According to PET-MAD-S 1.6 (machine-learned potential), Ge9C (Cm) (-1.5% (010) biaxial strain) has a strain energy per atom of 4.752 meV per atom and a ⟨σ_∥⟩ (tension positive) of -2.571 GPa.
At the PET-OMAD-S (machine-learned potential) level, Pb2SnTiO6 (P4mm) (uniaxial ε_[100] = -3%, ε_⊥ = 0) shows a strain energy per atom of 9.771 meV per atom and a uniaxial stress σ (positive in tension) of -8.234 GPa.
At the PET-OMat-S (machine-learned potential) level, Ti3SiO8 (P2/m) (-1.2% (001) biaxial strain) shows a strain energy per atom of 3.145 meV per atom and a ⟨σ_∥⟩ (tension positive) of -4.339 GPa.
At the rigid-ion Morse (force field) level, ordered Ba0.5Sr0.5TiO3 (P4mm) (+2% (110) biaxial strain) (remark: doubtful) shows a strain energy per atom of 10.37 meV per atom and a ⟨σ_∥⟩ (tension positive) of 6.467 GPa.
At the DFT-PBEsol level, GeSi2O6 (C222) ((100) plane strained biaxially by +3.6%, remaining dimensions unchanged) shows a strain energy per atom of 29.39 meV per atom and a ⟨σ_∥⟩ (tension positive) of 8.519 GPa.
According to DFT-PBEsol, TaNb3P4 (C2) (-1.5% biaxial strain in the (010) plane) has a strain energy per atom of 8.728 meV per atom and a ⟨σ_∥⟩ (tension positive) of -6.108 GPa.
According to rigid-ion Morse (force field), ordered Ba3Si0.5Ge0.5O5 (I-42m) (+1% (110) biaxial strain) has a strain energy per atom of 1.292 meV per atom and a ⟨σ_∥⟩ (tension positive) of 1.175 GPa.
At the PET-MAD-S 1.6 (machine-learned potential) level, Bi2Se (P-3m1) (+2% (10-10) biaxial strain) shows a strain energy per atom of 4.318 meV per atom and a ⟨σ_∥⟩ (tension positive) of 1.046 GPa.
According to DFT-PBEsol, ScGaO3 (C2/m) (+2.25% shear strain between [001] and [010]) has a strain energy per atom of 1.099 meV per atom and a shear stress of 1.320 GPa.
At the EAM (force field) level, FePtPdNi (Pmmm) (+1% strain applied along the [001] axis) shows a strain energy per atom of 0.367 meV per atom and a uniaxial stress σ (positive in tension) of 0.899 GPa.
At the MACE-MPA-0+D3(BJ) (machine-learned potential) level, ferroelectric sodium nitrite (-0.8% strain applied along the [001] axis) shows a strain energy per atom of 0.188 meV per atom and a uniaxial stress σ (positive in tension) of -0.577 GPa.
According to DFT-PBEsol, Sn3Se2Te (P-3m1) ((0001) plane strained biaxially by +1.5%, remaining dimensions unchanged) has a strain energy per atom of 3.993 meV per atom and a ⟨σ_∥⟩ (tension positive) of 1.675 GPa.
According to PET-OMAD-S (machine-learned potential), ordered KCl0.5Br0.5 (C2/m) (applied [100]–[010] shear of +6.75%) has a strain energy per atom of 6.643 meV per atom and a shear stress of 0.975 GPa.
According to MACE-MPA-0 (machine-learned potential), GaAlO3 (R-3) (+2.4% (10-10) biaxial strain) has a strain energy per atom of 12.90 meV per atom and a ⟨σ_∥⟩ (tension positive) of 8.936 GPa.
According to DFT-r2SCAN, HfZrTi2Se8 (C222) (-2.25% biaxial strain in the (010) plane) has a strain energy per atom of 15.78 meV per atom and a ⟨σ_∥⟩ (tension positive) of -4.461 GPa.
According to MACE-MPA-0+D3(BJ) (machine-learned potential), Hf2TiVO8 (Cm) (+2.4% (001) biaxial strain) has a strain energy per atom of 10.71 meV per atom and a ⟨σ_∥⟩ (tension positive) of 4.992 GPa.